r2SCAN+rVV10 gives Zn3BeTe4 [I-42m, #121] a conduction-band density-of-states effective mass of 0.50 m_e, a N_c at 300 K of 9e+18 per cm³, a spacing of the two lowest CBs of 0.08 eV, a hole effective mass of 0.48 m_e, a m*_DOS,h of 1.2 m_e and a N_v at 300 K of 3.3e+19 per cm³.

r2SCAN+rVV10 gives Rb3La3ZrSe8 [R-3m, #166] a conduction-band density-of-states effective mass of 0.86 m_e, a N_c at 300 K of 2e+19 per cm³, a spacing of the two lowest CBs of 0.24 eV, a hole effective mass of 1.1 m_e, a m*_DOS,h of 2.3 m_e and a N_v at 300 K of 8.6e+19 per cm³.

r²SCAN predicts that BaCu2(AsO4)2 [P21/c, #14] has a conduction-band density-of-states effective mass of 10 m_e, a N_c at 300 K of 8.5e+20 per cm³, a CB1–CB2 separation within the CBM spin channel of 0.00 eV, a hole effective mass of 9.6 m_e, a m*_DOS,h of 11 m_e and a N_v at 300 K of 8.9e+20 per cm³.

r2SCAN+rVV10 gives SrAu2SiS4 [I222, #23] a conduction-band density-of-states effective mass of 0.31 m_e, a N_c at 300 K of 4.4e+18 per cm³, a spacing of the two lowest CBs of 1.83 eV, a hole effective mass of 0.48 m_e, a m*_DOS,h of 0.59 m_e and a N_v at 300 K of 1.1e+19 per cm³.

r2SCAN+rVV10 predicts that Na2AgOsCl8 [P2/m, #10] has a conduction-band density-of-states effective mass of 7.9 m_e, a N_c at 300 K of 5.6e+20 per cm³, a CB1–CB2 separation within the CBM spin channel of 0.00 eV, a hole effective mass of 1.8 m_e, a m*_DOS,h of 3.7 m_e and a N_v at 300 K of 1.8e+20 per cm³.

r²SCAN predicts that CaMgSi [P-62m, #189] has a conduction-band density-of-states effective mass of 0.21 m_e, a N_c at 300 K of 2.4e+18 per cm³, a spacing of the two lowest CBs of 1.39 eV, a hole effective mass of 0.26 m_e, a m*_DOS,h of 0.35 m_e and a N_v at 300 K of 5.3e+18 per cm³.

r2SCAN+rVV10 gives NaPaCl5 [C2/c, #15] a conduction-band density-of-states effective mass of 21 m_e, a N_c at 300 K of 2.4e+21 per cm³, a CB1–CB2 separation within the CBM spin channel of 0.16 eV, a m*_DOS,h of 31 m_e, a N_v at 300 K of 4.4e+21 per cm³ and an energy separation to the next valence band of the same spin of 2.84 eV.

r²SCAN predicts that cubic double perovskite Ba2DyOsO6 has a conduction-band density-of-states effective mass of 1.5 m_e, a N_c at 300 K of 4.6e+19 per cm³, a CB1–CB2 separation within the CBM spin channel of 0.63 eV, a hole effective mass of 2.1 m_e, a m*_DOS,h of 3.2 m_e and a N_v at 300 K of 1.4e+20 per cm³.

r²SCAN gives BeSiO3 [Ibam, #72] a conduction-band density-of-states effective mass of 0.51 m_e, a N_c at 300 K of 9.2e+18 per cm³, a spacing of the two lowest CBs of 2.61 eV, a hole effective mass of 2.3 m_e, a m*_DOS,h of 2.3 m_e and a N_v at 300 K of 9e+19 per cm³.

r²SCAN predicts that SrHfSi2O7 [P21/c, #14] has a conduction-band density-of-states effective mass of 0.48 m_e, a N_c at 300 K of 8.4e+18 per cm³, a spacing of the two lowest CBs of 0.37 eV, a hole effective mass of 4.7 m_e, a m*_DOS,h of 5.7 m_e and a N_v at 300 K of 3.4e+20 per cm³.

r²SCAN predicts that Ba3PaF10 [Cmcm] has a conduction-band density-of-states effective mass of 21 m_e, a N_c at 300 K of 2.3e+21 per cm³, a CB1–CB2 separation within the CBM spin channel of 0.00 eV, an energy distance to the bottom of the conduction band of opposite spin of 0.62 eV, a m*_DOS,h of 25 m_e and a N_v at 300 K of 3.2e+21 per cm³.

r2SCAN+rVV10 predicts that Rb3MgCd2Cl9 [P-3m1, #164] has a conduction-band density-of-states effective mass of 0.33 m_e, a N_c at 300 K of 4.7e+18 per cm³, a spacing of the two lowest CBs of 2.60 eV, a hole effective mass of 2.8 m_e, a m*_DOS,h of 10 m_e and a N_v at 300 K of 8e+20 per cm³.

r2SCAN+rVV10 predicts that C12H8CoCuN8O4 [C2/c] has a conduction-band density-of-states effective mass of 6.9 m_e, a N_c at 300 K of 4.6e+20 per cm³, a CB1–CB2 separation within the CBM spin channel of 0.00 eV, an energy distance to the bottom of the conduction band of opposite spin of 0.96 eV, a hole effective mass of 30 m_e and a m*_DOS,h of 13 m_e.

r²SCAN predicts that RbLiS [P4/nmm, #129] has a conduction-band density-of-states effective mass of 0.36 m_e, a N_c at 300 K of 5.4e+18 per cm³, a spacing of the two lowest CBs of 0.44 eV, a hole effective mass of 1.6 m_e, a m*_DOS,h of 3.3 m_e and a N_v at 300 K of 1.5e+20 per cm³.

r2SCAN+rVV10 predicts that Cs2Cu2HgCl6 [C2/m, #12] has a conduction-band density-of-states effective mass of 0.31 m_e, a N_c at 300 K of 4.3e+18 per cm³, a spacing of the two lowest CBs of 3.60 eV, a hole effective mass of 2.3 m_e, a m*_DOS,h of 3.6 m_e and a N_v at 300 K of 1.7e+20 per cm³.

r²SCAN predicts that Zn3CrN4 [Pmn21, #31] has a conduction-band density-of-states effective mass of 3.9 m_e, a N_c at 300 K of 1.9e+20 per cm³, a spacing of the two lowest CBs of 0.00 eV, a hole effective mass of 1.1 m_e, a m*_DOS,h of 1.1 m_e and a N_v at 300 K of 2.9e+19 per cm³.

r2SCAN+rVV10 gives C10H8Cl2O3 [Cc, #9] a conduction-band density-of-states effective mass of 8.0 m_e, a N_c at 300 K of 5.6e+20 per cm³, a spacing of the two lowest CBs of 0.00 eV, a hole effective mass of 5.3 m_e, a m*_DOS,h of 7.3 m_e and a N_v at 300 K of 4.9e+20 per cm³.

r2SCAN+rVV10 gives K2EuSiSe5 [P21/c, #14] a conduction-band density-of-states effective mass of 2.1 m_e, a N_c at 300 K of 7.9e+19 per cm³, a CB1–CB2 separation within the CBM spin channel of 0.00 eV, an energy distance to the bottom of the conduction band of opposite spin of 0.03 eV, a m*_DOS,h of 26 m_e and a N_v at 300 K of 3.3e+21 per cm³.

r2SCAN+rVV10 gives UO2(NO3)2·6H2O [Cmc21, #36] a conduction-band density-of-states effective mass of 45 m_e, a N_c at 300 K of 7.6e+21 per cm³, a spacing of the two lowest CBs of 0.00 eV, a hole effective mass of 41 m_e, a m*_DOS,h of 17 m_e and a N_v at 300 K of 1.7e+21 per cm³.

r2SCAN+rVV10 predicts that K2AcNpS4 [P2/m, #10] has a conduction-band density-of-states effective mass of 1.3 m_e, a N_c at 300 K of 3.6e+19 per cm³, a CB1–CB2 separation within the CBM spin channel of 0.06 eV, a hole effective mass of 3.3 m_e, a m*_DOS,h of 3.4 m_e and a N_v at 300 K of 1.6e+20 per cm³.

r2SCAN+rVV10 gives ScInSnI6 [P312, #149] a conduction-band density-of-states effective mass of 8.8 m_e, a N_c at 300 K of 6.6e+20 per cm³, a spacing of the two lowest CBs of 0.00 eV, a hole effective mass of 1.3 m_e, a m*_DOS,h of 1.8 m_e and a N_v at 300 K of 6.3e+19 per cm³.

r2SCAN+rVV10 predicts that NaAc2TaS6 [R-3] has a conduction-band density-of-states effective mass of 2.7 m_e, a N_c at 300 K of 1.1e+20 per cm³, a spacing of the two lowest CBs of 0.21 eV, a hole effective mass of 0.55 m_e, a m*_DOS,h of 0.55 m_e and a N_v at 300 K of 1e+19 per cm³.

r2SCAN+U+rVV10 predicts that K2NaMnBr5 [Cmc21, #36] has a conduction-band density-of-states effective mass of 1.5 m_e, a N_c at 300 K of 4.8e+19 per cm³, a CB1–CB2 separation within the CBM spin channel of 0.07 eV, a hole effective mass of 14 m_e, a m*_DOS,h of 11 m_e and a N_v at 300 K of 9.2e+20 per cm³.

r2SCAN+rVV10 predicts that K7US6 [R3, #146] has a conduction-band density-of-states effective mass of 5.5 m_e, a N_c at 300 K of 3.2e+20 per cm³, a CB1–CB2 separation within the CBM spin channel of 0.03 eV, a m*_DOS,h of 20 m_e, a N_v at 300 K of 2.2e+21 per cm³ and an energy separation to the next valence band of the same spin of 0.37 eV.